With DFT (r2SCAN), we obtain for Al5NiMg [P2/m] a formation energy of -0.21 eV per atom.